Simulation summary

r²SCAN run on Cr5Co11Ga8 (P-42m) finished: shear modulus = 91 GPa, Young's modulus = 230 GPa
r2SCAN+rVV10 run on NiScAlS4 (Cc) finished: largest atomic moment = 1.41 μB, magnetisation = 0.00 T, lead of parallel spins over the best other order = -11 meV per magnetic atom
r2SCAN+rVV10 run on LaBiPtO5 (Cc), non-spin-polarized finished: volume = 14.2 Å³/atom
PBEsol+DMFT at 300 K with a fixed double counting, paramagnetic run on ZrNb2Fe5 (R3m), double counting: fixed, bands: pbesol, kelvin: 300 finished: paramagnet's gap by DMFT = 0.0 eV, mass enhancement by DMFT = 2.22, electronic heat capacity coefficient γ by DMFT, per formula unit = 79.5 mJ/(mol K²), paramagnet's largest lasting local moment along one axis by DMFT = 0.71 μB, largest instantaneous local moment along one axis by DMFT = 2.04 μB